DFT results

| crystal | space group | case | method | remark | result |
|---|---|---|---|---|---|
| Ba2 F1 O3 Y1(100) | P4/nmm | 8.7 Å thick | TM | - | electron affinity 1.3 eV |
| Al2 As4 Ba2 Mg1(010) | C2/m | 6.1 Å thick | r2SCAN+rVV10 | doubtful: the cell's symmetry or starting geometry may have kept it from a lower structure | specific surface energy 1.0 J m-2 |